{"formula": "Sc4RuCu2Zn", "sg": "R-3m, No. 166", "case": "neutral antisite Cu on the Ru sublattice, supercell size: 32 atoms", "xc": "GGA-PBEsol", "near-Fermi-level density of states (DOS, window half-width ≈ 0.4 eV) [states/eV per atom]": 0.722}
{"formula": "Ba3FeBi2O9", "sg": "P-3m1, No. 164", "case": "neutral O monovacancy (next to 2 Bi), supercell size: 30 atoms", "xc": "MS0", "near-Fermi-level density of states (DOS, window half-width ≈ 0.4 eV) [states/eV per atom]": 0.108, "spin polarization P close to the Fermi level [%]": 25.84, "total spin magnetic moment of the cell [μ_B]": 7.809, "highest spin magnetic moment among all atomic sites [μ_B]": 3.515}
{"formula": "Ba3Ga2", "sg": "C2/c, No. 15", "case": "(110) facet, d_slab = 12.3 Å", "xc": "r²SCAN", "WF [eV]": 2.26}
{"formula": "In6P3AsSb2", "sg": "Pm, No. 6", "case": "neutral antisite As on the In sublattice (site 4 of 6), 24-atom supercell, referenced to the pure elements", "xc": "HSE", "remark": "doubtful: it includes the strain energy of another functional's geometry", "energy of formation [eV]": 1.98}
{"formula": "Sr2Mg5In3", "sg": "P-4m2, No. 115", "case": "neutral Mg monovacancy (site 4 of 4), 30-atom supercell, referenced to the pure elements", "xc": "GGA-PBEsol", "energy of formation [eV]": 0.53}
{"formula": "Ga4AlP2Sb3", "sg": "R3m, No. 160", "case": "Cd atom occupying a Ga lattice site (site 3 of 4), sublattice concentration 1/16", "xc": "r²SCAN", "calculated ε(lowest unoccupied) − ε(highest occupied) [eV]": 0.000}
{"formula": "Y6P5As", "sg": "C2/m, No. 12", "case": "(010) facet, d_slab = 17.9 Å", "xc": "GAM", "near-Fermi-level density of states (DOS, window half-width ≈ 0.2 eV) [states/eV per atom]": 0.174}
{"formula": "Rb4Au2O", "sg": "C2/m", "case": "(010) surface, 10.8 Å film", "xc": "vdW-DF-cx", "electron affinity (EA) [eV]": 1.71}